ZrNi2As in P63/mmc by DFT-r2SCAN → nearest neighbours (Ni–As) 2.42 Å, nearest neighbours (Zr–Ni) 2.66 Å
Cl7IMn3 in Cm, No. 8 by r2SCAN+U+rVV10 → nearest neighbours (Mn–Cl) 2.29 Å, nearest neighbours (Mn–I) 2.80 Å
Y-Zn-In compound Y2ZnIn3 in Fmmm, No. 69 by DFT-r2SCAN → nearest neighbours (Zn–In) 2.66 Å, nearest neighbours (Y–In) 3.26 Å
Mn-Ni-Rh compound Mn2Ni3Rh3 in Pmmm, No. 47 by DFT-r2SCAN → nearest neighbours (Mn–Ni) 2.56 Å, nearest neighbours (Mn–Rh) 2.56 Å, nearest neighbours (Ni–Ni) 2.58 Å, nearest neighbours (Ni–Rh) 2.58 Å
La4Y3ScSe8 in R-3m by r2SCAN+rVV10 → nearest neighbours (Sc–Se) 2.79 Å, nearest neighbours (Y–Se) 2.86 Å, nearest neighbours (La–Se) 3.02 Å
radium yttrium chromium oxide (Ra2YCr3O8) in P4/mmm, No. 123 by r2SCAN+U → nearest neighbours (Cr–O) 1.88 Å, nearest neighbours (Y–O) 2.42 Å, nearest neighbours (Ra–O) 2.78 Å
rubidium potassium uranium oxide (Rb4KU3O12) in Im-3m, No. 229 by DFT-r2SCAN → nearest neighbours (U–O) 1.87 Å, nearest neighbours (K–O) 2.55 Å, nearest neighbours (Rb–O) 3.13 Å
rubidium palladium bromide (Rb2PdBr5) in P4/mmm, No. 123 by r2SCAN+rVV10 → nearest neighbours (Pd–Br) 2.49 Å, nearest neighbours (Rb–Br) 3.61 Å
Mn-Pd-Ga compound MnPdGa2 in P4/mmm, No. 123 by DFT-r2SCAN → nearest neighbours (Mn–Ga) 2.67 Å, nearest neighbours (Pd–Ga) 2.67 Å
Co3O8Te in P2/c, No. 13 by r2SCAN+U+rVV10 → nearest neighbours (Co–O) 1.84 Å, nearest neighbours (Te–O) 1.93 Å
Sc-Au-In compound Sc6Au5In in Immm, No. 71 by DFT-r2SCAN → nearest neighbours (Sc–Au) 2.86 Å, nearest neighbours (Sc–In) 3.01 Å
bismuth magnesium aluminum oxide (Bi2MgAlO6) in P2_1/c, No. 14 by DFT-r2SCAN → nearest neighbours (Al–O) 1.91 Å, nearest neighbours (Mg–O) 2.07 Å, nearest neighbours (Bi–O) 2.24 Å
Ba3Sc2ZrO9 in P-3m1 by DFT-r2SCAN → nearest neighbours (Sc–O) 2.09 Å, nearest neighbours (Zr–O) 2.09 Å, nearest neighbours (Ba–O) 2.95 Å
FNp3O7 in Cmmm, No. 65 by r2SCAN+U → nearest neighbours (Np–O) 2.05 Å, nearest neighbours (Np–F) 2.32 Å
La-Au-Ga-Al compound La2AuGaAl6 in P4mm, No. 99 by DFT-r2SCAN → nearest neighbours (Ga–Al) 2.50 Å, nearest neighbours (Au–Al) 2.52 Å, nearest neighbours (La–Al) 3.28 Å
RbScGeCl6 in P312 by r2SCAN+rVV10 → nearest neighbours (Sc–Cl) 2.49 Å, nearest neighbours (Ge–Cl) 2.65 Å, nearest neighbours (Rb–Cl) 3.23 Å
Cr3FeAs4 in P2/m by DFT-r2SCAN → nearest neighbours (Cr–As) 2.55 Å, nearest neighbours (Fe–As) 2.55 Å
potassium strontium tantalum oxide (K3Sr2TaO6) in C2/m, No. 12 by DFT-r2SCAN → nearest neighbours (Ta–O) 2.03 Å, nearest neighbours (Sr–O) 2.50 Å, nearest neighbours (K–O) 2.66 Å
C22H12Br4FeO2S16 in P1, No. 1 by r2SCAN+rVV10 → nearest neighbours (H–C) 1.08 Å, nearest neighbours (C–O) 1.22 Å, nearest neighbours (C–C) 1.34 Å, nearest neighbours (C–S) 1.72 Å, nearest neighbours (Fe–Br) 2.35 Å
Y-Au-Zn compound Y5AuZn2 in I4/mcm, No. 140 by DFT-r2SCAN → nearest neighbours (Zn–Zn) 2.48 Å, nearest neighbours (Y–Zn) 2.91 Å, nearest neighbours (Y–Au) 3.11 Å
Th7Te12 in P-6 by r2SCAN+rVV10 → nearest neighbours (Th–Te) 3.13 Å
Sr-Ag-Sn compound Sr8AgSn2 in C2/m, No. 12 by DFT-r2SCAN → nearest neighbours (Sr–Ag) 3.36 Å, nearest neighbours (Sr–Sn) 3.37 Å
Zr-Ga-Sn compound ZrGaSn in Cmcm, No. 63 by DFT-r2SCAN → nearest neighbours (Ga–Ga) 2.57 Å, nearest neighbours (Sn–Sn) 2.88 Å, nearest neighbours (Zr–Ga) 2.94 Å
potassium orthogermanate in P-1, No. 2 by DFT-r2SCAN → nearest neighbours (Ge–O) 1.77 Å, nearest neighbours (K–O) 2.58 Å